DFT results

Within r2SCAN with half a core hole, an O atom (neighbours Ga at 1.85 Å (which has 4 O), Ga at 1.88 Å (4 O), Ga at 1.97 Å (4 O); 2.48 Å from the defect) at an O vacancy (charge +2; the missing O was bonded to 4 Ga; nearest metals Ga at 2.1 Å, Ga at 2.3 Å, Ga at 2.4 Å, Ga at 2.7 Å and Ga at 3.1 Å) in amorphous In-Ga oxide (In:Ga = 1:5) (remark: such values missed their lab check; a learned potential made the glass; includes a lasting rearrangement of the glass) is found to have an O K-edge XAS onset shift vs. the same atom in the defect-free structure of -0.26 eV and a ΔE$_{centroid}$ (O K-edge XAS, relative to the same atom without the defect) of -0.29 eV.
Within r2SCAN-D4//ωB97X-D3(BJ), the reactant complex of the gas-phase ligand exchange CuI + Al(N(CH3)2)3 → Cu(N(CH3)2) + Al(N(CH3)2)2I (singlet state) (remark: not checked against measurements) is found to have a ΔH_298 with respect to the isolated reactants of -182.1 kJ/mol.
Within r2SCAN+rVV10, the reaction Si-H + HBr → Si-Br + H2 of one molecule with one Si-H bond in Si-rich hydrogenated amorphous silicon nitride (a-SiN:H, 13 at.% H, Si$_{52}$N$_{56}$H$_{16}$ supercell) (at one 1.49 Å bond picked as typical, with the attacked Si bonded to 2 H and 2 N, and the leaving H to 1 Si, with the molecule beside it, before it reacts) (remark: the glass is a bond-switching model) is found to have a Bader charge on Si at the site of attack of 2.89 e, an atoms-in-molecules (AIM) net charge of the leaving hydrogen of -0.68 e, a Bader charge of the bromine from the molecule of -0.26 e and a Bader effective charge of the H atom that undergoes transfer of 0.20 e.
Within r2SCAN ΔSCF on r2SCAN+rVV10 geometries, a C atom (in a molecule with no bond to the surface; bonded to H, 2 C and Hf; one of 5 alike) of intact adsorbed HfCp(NMe2)3 on (0001) surface of ruthenium with every fcc hollow occupied by one hydrogen atom (surface coverage 0.99 nm⁻²) (remark: not checked against measurements; at best metastable, as a reacted form is lower) is found to have an initial-state part of the C 1s shift (relative to C bonded to H, 2 C and Hf in gaseous HfCp(NMe2)3, after adding the adsorbate-free surface's work function) of 0.75 eV.
Within transition-state theory on r2SCAN+rVV10, a single Ge atom adsorbed on monolayer WS$_{2}$ (remark: this method missed its lab check on barriers) is found to have a site-to-site jump frequency per path along the easiest direction at 25 °C of 46000 s⁻¹, a site-to-site jump frequency per path along the easiest direction at 100 °C of 1.3e+06 s⁻¹, a site-to-site jump frequency per path along the easiest direction at 250 °C of 6e+07 s⁻¹ and a site-to-site jump frequency per path along the easiest direction at 400 °C of 5e+08 s⁻¹.
a 2-atom Re cluster on the bare MgO(100) surface (lowest-energy structure lying parallel to the surface) was studied in r2SCAN+rVV10, where its shortest Re-Re internuclear distance in the cluster equals 2.14 Å, its closest contact with a surface O atom equals 2.12 Å, its total Bader charge of the cluster equals -0.29 e, its cluster net spin magnetic moment from Hirshfeld analysis equals 0.0 Bohr magnetons and its adhesion energy relative to the free cluster frozen in its supported geometry (positive = bound) equals 2.62 eV.
Within RPBE//rev-vdW-DF2, the reaction Si2Cl6* → SiCl2SiCl3* + Cl* on Si-terminated IrSi(011) (axes b < a < c) precovered with 2.5 CH2CHCH2 per nm² (1.57 nm² cell) (remark: the barrier may be too high, as the path starts above the reactants' lowest state) is found to have an apparent activation energy relative to the gas-phase reactant of 2.22 eV and a TS energy shift, covered minus clean surface, gas-referenced of 0.71 eV.
A surface Hf atom (bonded to 6 O, and to N of the adsorbate; 1.5 Å below the adsorbate-free surface's top heavy atom) beside the adsorbed product of the step O-W(NtBu)2(NMe2)* + H2O → O-W(NtBu)2(OH)* + HNMe2 (earlier: W(NtBu)2(NMe2)2 binds at O-H and loses NMe2 as HNMe2) on hydroxylated monoclinic HfO$_{2}$ (-111) facet with 2.3 terminal OH and 2.3 μ-OH groups per nm² (surface coverage 0.76 nm⁻²) was studied in r2SCAN+rVV10 (remark: the product may have lower forms), where its distance from Hf to its nearest bonded O neighbour equals 2.08 Å, its largest bond length d(Hf–O) equals 2.24 Å and its bond length between surface Hf and adsorbate N equals 2.32 Å.